1. Al in Fm$\bar{3}$m, Zr substituting for Al at an intrinsic stacking fault (ISF) on (111): r2SCAN (VASP) Bader charge of Zr (on the site nearest the fault plane) 0.8 e, shortest Zr-Al distance (on the site nearest the fault plane) 2.850 Å, displacement of Zr off its site (on the site nearest the fault plane) 0.10 Å, Bader charge of Zr (far from the fault) 0.8 e, shortest Zr-Al distance (far from the fault) 2.866 Å, displacement of Zr off its site (far from the fault) 0.00 Å
2. hydroxyl-covered monoclinic ZrO$_{2}$($\bar{1}$11) with a bridging OH density of 4.5 × 10¹⁴ cm⁻², surface Zr atom (bonded to 6 O; 1.3 Å below the adsorbate-free surface's top heavy atom) beside the adsorbed product of the step OH* + aniline → NHPh* + H2O, coverage 0.75 per nm²: r2SCAN on r2SCAN+rVV10 geometries (remark: the product may have lower forms) Bader charge of Zr (ground state) 2.65 e, Bader charge of Zr (with the core hole, counting its charge) 2.67 e
3. Cu in Fm$\bar{3}$m, substitutional Zr on the Cu site at the maximum of the generalized stacking fault energy (GSFE) curve for 1/6[11$\bar{2}$] slip on the (111) plane: r2SCAN meta-GGA Bader charge of Zr (on the site nearest the fault plane) 1.52 e, distance from Zr to its nearest atom (on the site nearest the fault plane) 2.594 Å, Bader charge of Zr (far from the fault) 1.51 e, distance from Zr to its nearest atom (far from the fault) 2.618 Å, relaxation volume (far from the fault) 11.9 Å³
4. ZrHfO$_{4}$ in Pc, C$_\text{O}$–C$_\text{O}$, polar orthorhombic phase, Hf and Zr in alternate (001) planes, charge 0, on the O site with 2 Hf at 2.12 to 2.24 Å and 2 Zr at 2.15 to 2.26 Å and the O site with 2 Hf at 2.13 to 2.25 Å and 2 Zr at 2.13 to 2.26 Å, atom: Zr with 5 O at 2.05 to 2.28 Å and 2 C at 2.18 to 2.19 Å, 2.2 Å from the defect: r2SCAN meta-GGA Bader charge of Zr (ground state) 2.44 e, change in the Bader charge of Zr (from the perfect crystal) -0.23 e